[r²SCAN] amorphous InGaZnO4, In atom (with a share of the trapped electrons; neighbours O at 2.21, 2.22, 2.22 and 2.25 Å; H at 1.97 Å; nearest metal In at 2.87 Å; 1.97 Å from the defect) at an O vacancy holding one H (charge -1; as H on metal; the missing O was bonded to 2 In and 1 Zn; nearest metals In at 2.0 Å, In at 2.1 Å, Zn at 2.4 Å, Ga at 2.8 Å and Ga at 2.9 Å) (remark: such values missed their lab check, which had only other elements; a learned potential made the glass; metals trap two of the electrons, and in HSE06 such forms are almost never as stable as charge +1; the sign means little, as η is near 1): quadrupole coupling C_Q of ¹¹⁵In = 75 MHz, field-gradient asymmetry η = 0.97